Calculated properties

When TiZrS3Se [Cm] is calculated with MACE-MPA-0 (machine-learned potential) (remark: doubtful: it includes the strain energy of another functional's geometry), the formation energy is -1.34 eV atom⁻¹.

We ran DD-RSH-CAM on NaAgTe [Cmme] and found that its calculated band gap is 2.72 eV.

When K2AgAuH6 [I4/mmm] is calculated with r²SCAN, the hole effective mass (harmonic mean over directions) is 0.285 m₀, the highest phonon frequency at q = 0 for the cell used in the calculation is 1865 1/cm and the excess enthalpy over a mechanical mixture of I4/mmm KAuH3 and I4/mmm KAgH3 is -30.94 meV per atom.

When Cd2Si2P3Sb [C2] is calculated with AM05 (remark: doubtful: it includes the strain energy of another functional's geometry), the formation energy is -0.11 eV atom⁻¹.

When WMo2Pt [P42/mmc] is calculated with HSE06, the calculated band gap is 0.00 eV.

When Na3Ag2F4Br [Cm] is calculated with HSE06, the cell volume per atom is 16.7 Å3/atom.

When tungsten mononitride [P63mc] is calculated with HISS, the calculated band gap is 0.00 eV.

We ran r²SCAN on BaSb2Al2O7 [R32] (+2.4% uniaxial strain along [11-20]) (remark: without LO-TO splitting) and found that its top zone-centre optical mode is 998 1/cm.